* MgZnSe2 [R-3m], (10-10) surface, 4.4 Å film: DFT-PBEsol E_surf 0.44 J/m2
* calcium diantimonide [No. 63]: DFT-PBEsol cell volume per atom 27.1 Å³/atom
* trigonal tellurium [No. 154]: DFT-PBE lattice parameter a 4.511 Å, lattice parameter c 5.960 Å, density 6.053 g cm⁻³, average nearest-neighbor distance 2.893 Å, shortest interatomic distance 2.893 Å [observed: a = 4.46, c = 5.93 Å (A8), density 6.25 g/cm³ (hexagonal chains, 298 K)]
* Sc2Al(11-20) [No. 194], 4.9 Å film: DFT-PBE DOS near EF (about ±0.2 eV) 1.918 states/eV per atom
* HfZrTiN3(010) [No. 44], 6.7 Å film: PET-MAD-S 1.6 (machine-learned potential) E_surf 1.42 J/m2
* zinc blende boron nitride(110), 10.2 Å film: DFT-PBEsol ionization energy 6.69 eV
* InGa3SeS3 [No. 156]: PBE+D3(BJ) computed largest gap near EF 1.142 eV, computed occupied-unoccupied gap 1.142 eV
* MgCd2ZnS4 [No. 156]: HSE06@PBE computed band gap 2.55 eV
* Zn6As2PBr3 [No. 1]: DFT-PBEsol average nearest-neighbor distance around P (CN = 4) 2.299 Å
* InGaAl2O6 [No. 8]: MACE-MPA-0 (machine-learned potential) shear modulus (VRH average) 69.61 GPa, VRH Young's modulus 181.2 GPa, Poisson's ratio νH in the Hill approximation 0.301, isotropic aggregate VP 7.053 km s⁻¹, vt (polycrystal) 3.760 km s⁻¹, θD from elastic constants 557.6 K
* Hf4AuZn [No. 12]: WC DOS near EF (about ±0.4 eV) 0.599 states/eV per atom
* oP10-iron tetraboride(010), 7.9 Å film: DFT-r2SCAN DOS near EF (about ±0.2 eV) 0.298 states/eV per atom, degree of spin polarisation around EF -32.32 %, maximum local spin moment 1.103 μ_B
* TaWMo2Se8, two-dimensional crystal: DFT-PBEsol formation energy from the elements -0.68 eV atom⁻¹
* CaMnCoP2(100) [No. 119], 3.8 Å film: rev-vdW-DF2 (remark: doubtful) WF 4.25 eV
* InGa2N3 [No. 156], neutral Ga_N defect (site 1 of 6), 36-atom cell: DFT (LDA) net spin magnetization integrated over the cell 0.008 μ_B, maximum local spin moment 0.003 μ_B
* La4AlGa3O12 [No. 148]: PBE+D3(BJ) (remark: doubtful: it includes the strain energy of another functional's geometry) excess enthalpy over a mechanical mixture of R-3c LaGaO3 and R-3c LaAlO3 4.246 meV atom⁻¹
* α-Mg3Bi2 [P-3m1], Cu substituting for Mg (6-fold site), 1 in 18: DFT-PBEsol computed occupied-unoccupied gap 0.000 eV
* TiGeSi [Imm2], (010) surface, 8.7 Å film: DFT (LDA) (remark: doubtful: it includes the strain energy of another functional's geometry) E_surf 1.85 J/m2
* Lu6AlGaO12 [R-3]: DFT-PBEsol elastic stiffness constant C33 226.3 GPa, elastic stiffness constant C44 69.43 GPa, highest zone-center phonon frequency of the computed cell 637.9 cm-1, excess enthalpy over a mechanical mixture of R-3 Lu3AlO6 and R-3 Lu3GaO6 -4.368 meV atom⁻¹, Poisson's ratio νH in the Hill approximation 0.312, isotropic aggregate VP 5.480 km s⁻¹
* CoCuSi2 [No. 31]: DFT-PBEsol formation energy from the elements -0.30 eV atom⁻¹
* CdHgSe2 [No. 156]: DFT-HSE06 computed band gap 0.51 eV
* gamma-platinum dibismuthide, neutral Vac_Bi defect (site 3 of 3), 27-atom cell: DFT-r2SCAN DOS near EF (about ±0.4 eV) 0.418 states/eV per atom
* HgCdSTe(11-20) [No. 156], 4.4 Å film: DFT-PBEsol electron affinity (EA) 3.75 eV
* InCu3O2 [No. 166], Pb_In defect, 1 in 4: PW91 (remark: doubtful: it includes the strain energy of another functional's geometry) ΔE_sub 0.48 eV
* Pd3In(111) [No. 221], 4.5 Å film: PET-MAD-S 1.6 (machine-learned potential) E_surf 1.31 J/m2
* SnSiC2 [P3m1], neutral Sn vacancy (site 3 of 3), 36-atom cell, from the pure elements: DFT-PBE formation energy E_f 5.60 eV
* Al8P6SbAs [No. 160]: WC (remark: doubtful: it includes the strain energy of another functional's geometry) formation energy from the elements -0.46 eV atom⁻¹
* Co2NiSi6 [No. 164], In_Si defect (next to 1 Co and 3 Ni), 4.17% In: DFT-PBEsol DOS near EF (about ±0.4 eV) 0.268 states/eV per atom
* LiAg(10-10) [No. 166], 4.2 Å film: DFT-PBE average nearest-neighbor distance 2.750 Å, vertical distance between the film's topmost and bottommost nuclei 3.574 Å, shortest interatomic distance 2.618 Å
* SnGe3O8 [No. 12]: DFT (LDA) orientationally averaged effective hole mass (harmonic average) 1.355 m_e
* Ni2GeSi [P21]: MACE-MPA-0 (machine-learned potential) shear modulus (VRH average) 44.60 GPa, VRH Young's modulus 122.2 GPa, Poisson's ratio νH in the Hill approximation 0.370, isotropic aggregate VP 5.372 km s⁻¹, vt (polycrystal) 2.442 km s⁻¹, θD from elastic constants 356.9 K
* Ge3Si(10-11) [No. 166], 6.8 Å film, hydrogen-capped: DFT-PBEsol ionization energy 4.73 eV